Calculated properties

gaseous Fe(iPr-amd), name: (N,N'-diisopropylacetamidinato)iron | G0W0@ωB97X-D3(BJ)//ωB97X-D3(BJ) (remark: not checked against measurements; a ground state's spin is unsure) | electron binding energy of occupied level 13, numbered downward from the highest with degenerate levels taken together 12.5 eV | electron binding energy of occupied level 14, numbered downward from the highest with degenerate levels taken together 12.5 eV | electron binding energy of occupied level 15, numbered downward from the highest with degenerate levels taken together 12.5 eV | electron binding energy of occupied level 16, numbered downward from the highest with degenerate levels taken together 12.6 eV | electron binding energy of occupied level 17, numbered downward from the highest with degenerate levels taken together 12.8 eV | electron binding energy of occupied level 18, numbered downward from the highest with degenerate levels taken together 12.9 eV
polar orthorhombic (Pca21) Hf0.5Zr0.5O2, (011) film at +3% biaxial strain, one quasi-random Hf16Zr16O64 cell, uniform polarization reversal with oxygen crossing the cation planes, through Pbcm | r2SCAN+rVV10 | transition-state cell volume normalised by the number of cation sites 33.59 Å³ | calculated band-gap energy (at the transition state) 4.6 eV
monoclinic InGaZnO$_{4}$ (IGZO) (P2/m), complex of N at the O position and a vacancy on the In sublattice, Ga and Zn ordered in rows, charge +1, C1 symmetry, local vibrational mode: the 2nd highest of 3 found about its light atoms, an asymmetric O-N-O stretch | PBEsol at r2SCAN's lattice (remark: its lab check passed, but had no case like this; the defect has a further local mode, which wasn't calculated) | harmonic frequency ω 844 1/cm
amorphous oxide of In and Ga in the atomic ratio 3:1, O atom (bonded to 2 In and 1 Ga; 2.41 Å from the defect) at an O vacancy (charge +2; the missing O was bonded to 3 In; nearest metals In at 2.5 Å, In at 2.6 Å, In at 2.9 Å, Ga at 3.1 Å and In at 3.2 Å) | r²SCAN (remark: such values missed their lab check; a learned potential made the glass; includes a lasting rearrangement of the glass) | oxygen-17 quadrupolar coupling C_Q 5.01 MHz | asymmetry parameter η of the electric field gradient tensor 0.37
Q³ α-cristobalite SiO$_{2}$(101) surface (4.9 SiOH nm⁻²), band of the Si-O stretch of O bonded to Hf and Si (mixed with the Hf-O stretch of O bonded to Hf and Si; one mode per cell) at the reacting site before the step O-HfCl3* + H2Se → O-HfCl2(SeH)* + HCl (earlier: HfCl4 binds at O-H and loses Cl as HCl), 1.6 nm² cell | r2SCAN+rVV10 | mean bond distance of the stretching bonds 1.620 Å | Cartesian spring constant between the bonded atoms along the internuclear axis 23.5 eV/Å² | participation of the named motion in the band 54 %
an As vacancy with added O near the interface of Al2O3 on As-terminated In0.5Ga0.5As(001), 1.1 Å into the In0.5Ga0.5As from interface 1, the upper As-terminated (001) face of In0.5Ga0.5As against Al2O3 | HSE06 (remark: one site in one model; one charge is only metastable; includes a wider rearrangement of the stack; this method missed its lab check) | thermodynamic charge transition level ε(0/-1) referenced to the In$_{0.5}$Ga$_{0.5}$As valence band maximum -0.39 eV
amorphous multicomponent oxide with In, Ga and Zn cations in a mole ratio of 2:1:1, O atom (bonded to 2 In and 2 Zn; 2.89 Å from the defect) at an O vacancy holding one H (charge -1; as H on metal; the missing O was bonded to 2 In and 1 Ga; nearest metals In at 2.0 Å, In at 2.1 Å, Ga at 2.1 Å, Zn at 2.7 Å and Zn at 3.2 Å) | LAK on r2SCAN geometries (remark: such values missed their lab check; a learned potential made the glass; it may ionize in a larger cell; metals trap two of the electrons, and in HSE06 such forms are almost never as stable as charge +1) | oxygen-17 quadrupolar coupling C_Q 1.29 MHz
H at the fcc Cu Σ9 (114)[1$\bar{1}$0] symmetric tilt GB, one solute atom per 1.08 nm² | r²SCAN (remark: only its sign was checked against measurements) | change in ideal work of separation per segregant atom, Rice-Wang thermodynamic model, segregant at its most favourable site on either fracture surface (negative if embrittling) -0.66 eV | areal change in separation energy caused by the solute, for the most favorable site on either fracture surface -0.10 J m⁻²